DFT results

[r2SCAN+D3(BJ)] tetragonal Ag2ZnCl4 (I-4, #82), selenium dopant on a chlorine site, 3.12% Se-doped: net spin moment of the cell = 1 μB, largest spin moment on one atom = 0.361 μB
[HSE06+D3(BJ)] rhombohedral Ta4MoS10 (R3m, #160), vanadium dopant on a tantalum site (site 4 of 4), 25% V-doped: net spin moment of the cell = 2.558 μB, largest spin moment on one atom = 1.174 μB
[DFT-HSE06] (100)-oriented tetragonal Ag2HgGeSe4 surface (I-42m, #121), 11.8 Å thick film: calculated band gap = 1.48 eV
[r2SCAN+rVV10] (010)-oriented orthorhombic HfTiV2O8 surface (Cmmm, #65), 9.9 Å thick film: work function = 5.30 eV
[r2SCAN+D4] MgHgSe2 (Pmn21), neutral Se vacancy (next to 3 Hg and 1 Mg), 32-atom cell, from the pure elements: defect formation energy = 1.99 eV
[MACE-MPA-0 (machine-learned potential)] tetragonal Zr4RhGe (I422, #97), niobium dopant on a zirconium site, 1 in every 16 substituted: substitution energy = 0.52 eV
[PET-MAD-S 1.6 (machine-learned potential)] rhombohedral Y3In3ZrTe8 (R-3m, #166): energy of formation = -1.17 eV/atom
[DFT-r2SCAN] cubic Ba2MgBiO6 (Fm-3m, #225), calcium dopant on a magnesium site, 1 in every 4 substituted: lattice constant a = 8.431 Å, mean distance from the doped site to its 6 nearest neighbours = 2.194 Å, change in volume per atom = 3.168 %
[r2SCAN+D3(BJ)-ATM] CaCuO2 (Cmcm): density of states within about 0.2 eV of the Fermi level = 0.170 states/eV per atom
[r2SCAN+D3(BJ)] tetragonal CuO (I4/m, #87), neutral hydrogen interstitial defect, supercell of 32 atoms: density of states within about 0.4 eV of the Fermi level = 0.515 states/eV per atom
[DFT-r2SCAN] Zr3O (P6322), H substituting for O, 1 in 6: density of states within about 0.4 eV of the Fermi level = 0.669 states/eV per atom
[DFT-HSE06] (100)-oriented tetragonal Na2LiPSe4 surface (I-4, #82), 10.7 Å thick film: mean distance to the nearest neighbour = 2.441 Å, distance between the film's outermost nuclei = 9.631 Å, shortest distance between two atoms = 2.176 Å
[DFT (LDA)] monoclinic Hf6CuZn5 (C2/m, #12), neutral hafnium antisite on the zinc site (site 3 of 3), supercell of 24 atoms: density of states within about 0.4 eV of the Fermi level = 0.925 states/eV per atom
[HISS+SOC] (010)-oriented orthorhombic SrGaBi surface (Pnma, #62), 9.7 Å thick film: ionization energy = 3.81 eV
[optB88-vdW] Bi-I, substitutional strontium atom, 1 in every 32 substituted: density of states within about 0.4 eV of the Fermi level = 0.284 states/eV per atom
[DFT-PBEsol] monoclinic La2Ag3Cu2 (C2/m, #12), neutral nitrogen interstitial defect, 28-atom supercell, elemental reference states: defect formation energy = -1.11 eV
[DFT-HSE06] triclinic CrVP2O8F2 (P-1, #2), neutral fluorine-site vacancy, supercell of 28 atoms: calculated widest gap near the Fermi level = 1.989 eV, calculated gap between filled and empty levels = 1.989 eV, net spin moment of the cell = 7 μB, largest spin moment on one atom = 2.565 μB
[HISS] (010)-oriented monoclinic BaV2O6 surface (C2/m, #12), 3.7 Å thick film: calculated smallest direct gap = 5.079 eV
[HISS] monoclinic YFeF6 (C2/m, #12), sheet, layer count 2: largest spin moment on one atom = 4.281 μB
[mBEEF] tetragonal Ca2Y4AlGaO2 (I4/mmm, #139): energy of formation = -1.46 eV/atom
[PET-MAD-S 1.6+D3(BJ) (machine-learned potential)] monoclinic La2Ga2Te2SeS (Pm, #6): transverse speed of sound in a polycrystal = 2.077 km/s, elastic Debye temperature = 230.0 K
[SG4] triclinic SrAu2SiTe3Se (P1, #1): mean electron mass = 0.48 m_e
[MS2] TlInSb4 (P6/mmm), neutral In-on-Tl antisite, 36-atom cell, from the pure elements (remark: doubtful: it includes the strain energy of another functional's geometry): defect formation energy = 0.21 eV
[DFT-PBEsol] (100)-oriented orthorhombic Li2SrAsH surface (Cmcm, #63), 6.3 Å thick film: ionization energy = 3.96 eV